| Compound | Case | Functional | Remark | ¹⁷O C_Q [MHz] |
|---|---|---|---|---|
| reduced-density amorphous InGaZnO$_{4}$ (ρ = 4.75 g cm⁻³) | O atom (bonded to 3 Ga at 1.85 to 1.94 Å), undefected host, quenched structure no. 1 | HSE06 on r2SCAN geometries | such values missed their lab check; a learned potential made the glass | 4.17 |